Simulation summary

LDA gives CsNaPdSi₂ (P6̄m2, #187) a K0 of 26 GPa.
PET-OMat-S (machine-learned potential) predicts that SrPdIrAl5 (Imm2) has a K0 of 75 GPa.
r2SCAN+rVV10 gives NbPtS3Se (P3m1) a K0 of 46 GPa.
SevenNet-0 (machine-learned potential) gives Zn₃SnO (Pm3̄m, #221) (remark: doubtful: the cell is unstable against strain in DFT) a K0 of 57 GPa.
r2SCAN gives MgB2SiN4 (I-42m) a K0 of 271 GPa.
PBEsol gives Rb₂MgH₄ (I4/mmm, #139) a K0 of 21 GPa.
LDA gives Ba₂NbIrO₆ (Fm3̄m, #225) a K0 of 208 GPa.
PBEsol gives LaInSeTe (R3m, #160) a K0 of 33 GPa.
PET-OMat-S (machine-learned potential) predicts that Nb₄Mo₃Ru (Pmmm, #47) has a K0 of 217 GPa.
r2SCAN predicts that AuSnSb (F-43m) has a K0 of 75 GPa.
r2SCAN+rVV10 gives HfPt2Se5Te (P3m1) a K0 of 39 GPa.
MACE-MPA-0 (machine-learned potential) predicts that Hf₄Ni₃ (P6/mmm, #191) (same cell size and shape as Ta₄Ni₃) has a K0 of 224 GPa.
PET-OMat-S (machine-learned potential) predicts that Cu2Ag (I4/mmm) has a K0 of 119 GPa.
r2SCAN gives V₂Ta₄C₃N₃ (P3m1, #156) a K0 of 320 GPa.
PET-OMat-S (machine-learned potential) predicts that Heusler ZrCo₂Al has a K0 of 155 GPa.
MACE-MPA-0 (machine-learned potential) gives TlYbBr₃ (Pm3̄m, #221) (same cell size and shape as CsYbBr₃) a K0 of 19 GPa.